DFT results

Formula, Space group, System, Functional, Remark, γ_surf [J/m2]
InSnBr3 (11-20), R3c, 15.9 Å film, r²SCAN, doubtful: it includes the strain energy of another functional's geometry, 0.08